First-principles data

Within r²SCAN on HSE06 geometries, a vacancy of O in α-quartz SiO2 (P3221) (charge -1, spin 1/2, about C1 symmetry, nucleus: O with 2 Si at 1.58 to 1.70 Å, 1.7 Å from the atom with the most spin) (remark: a lower, rearranged state exists; in a test radical the isotropic part was over 25% off the all-electron value) is found to have a ¹⁷O hyperfine coupling (A_xx + A_yy + A_zz)/3 of -115 MHz and an anisotropic ¹⁷O hyperfine coupling constant b (A∥ = a + 2b) of -9.81 MHz.